intact Si–N bond near the interface between Si3N4 and Si(001), 0.5 Å into the Si from interface 1, total charge 0, reaction: among the atoms of Si-N + HF, a step that breaks F-H and forms Si-F and N-H by r2SCAN (remark: one path at one site in one model; not checked against measurements) => energy of the initial state with respect to the neutral site plus free HF -0.05 eV, energy of the final state with respect to the neutral site plus free HF -0.19 eV
regular In–O bond near the Al2O3/cation-terminated In0.5Ga0.5As(001) interface, 0.5 Å into the amorphous Al2O3 from interface 1, the upper cation-terminated (001) face of In0.5Ga0.5As against Al2O3, total charge 0, reaction: among the atoms of In-O + HF, a step that breaks In-O and F-H and forms O-H by HISS (remark: one path at one site in one model; not checked against measurements) => energy of the initial state with respect to the neutral site plus free HF 0.72 eV, energy of the final state with respect to the neutral site plus free HF -0.46 eV
oxygen vacancy near the interface of nitridation-treated SiO2 on the polar surfaces of 4H-SiC, 2.3 Å into the amorphous SiO2 from interface 1, the Si face, (0001), of 4H-SiC against nitrided SiO2, total charge 0, reaction: among the atoms of Si-Si + HF, a step that breaks Si-Si and F-H and forms Si-H, Si-H and Si-F by r2SCAN+rVV10 (remark: one path at one site in one model; not checked against measurements) => energy of the initial state with respect to the neutral site plus free HF -0.15 eV, energy of the final state with respect to the neutral site plus free HF 0.03 eV